Simulation summary

Formula	Space group	System	Method	Remark	Result	observed
triclinic CaO10TeU2	P1, #1	-	DFT (r2SCAN)	-	density 6.20 g/cm³; cohesive energy 5.80 eV/atom	-
orthorhombic S5SnTb2	Pbam, #55	-	hybrid DFT (HSE06)	4f levels left out	computed least direct gap 0.99 eV	-
orthorhombic FFeO3Sb	Amm2, #38	-	r2SCAN+U	-	largest atomic moment 3.42 μB; magnetisation 0.00 T; lead of parallel spins over the best other order -15.2 meV per magnetic atom	-
elpasolite F6InK2Li	-	-	DFT (r2SCAN)	-	net moment 0.00 μB/atom	-
LuTa2O5N	C2	-	DFT (PBE)	-	density 9.56 g/cm³; energy above competing phases 120 meV/atom; cohesive energy 7.25 eV/atom	-
Ca3GdSb3	P213	-	DFT (r2SCAN)	-	volume 30.0 Å³/atom	-
CrO2F2	P21/c	-	r2SCAN+rVV10	-	density 3.31 g/cm³; energy above competing phases 114 meV/atom; cohesive energy 4.27 eV/atom	-
monoclinic Cl4MgMn	P2/c, #13	double counting: following, kelvin: 600	PBEsol+DMFT at 600 K, paramagnetic	-	paramagnet's largest lasting local moment along one axis by DMFT 4.9 μB; largest instantaneous local moment along one axis by DMFT 4.88 μB	-
orthorhombic CsRbS2Te	Pmn21, #31	-	r2SCAN+rVV10	-	volume 33.2 Å³/atom	-
trigonal C2CuLiN2	P31m, #157	-	DFT (r2SCAN)	-	energy of formation -0.04 eV/atom	-
monoclinic F6Fe2Na	C2, #5	-	r2SCAN+U	-	density 3.60 g/cm³; energy above competing phases 16 meV/atom	-
orthorhombic O3PbV	Pnma, #62	-	r2SCAN+U	-	largest altermagnetic splitting 0.05 eV; mean altermagnetic splitting 0.008 eV; lead of the best altermagnetic order over the best other 10.8 meV per magnetic atom	-
cubic Pd2ScZr	Fm-3m, #225	-	DFT (r2SCAN)	-	energy of formation -0.74 eV/atom	-
NaCuNb2S4	R3m	-	hybrid DFT (HSE06)	-	computed band gap 0.65 eV	-
tetragonal Rh2Si2U	I4/mmm, #139	-	DFT (PBE)	-	largest atomic moment 1.85 μB; magnetisation 0.00 T; size of the spin polarisation at Fermi level 0.0 %; lead of parallel spins over the best other order -59 meV per magnetic atom	ordered moment 2 μB (ThCr2Si2 type, for U)
tetragonal LiMgPtSc	P4/nmm, #129	-	DFT (r2SCAN)	-	energy of formation -0.73 eV/atom	-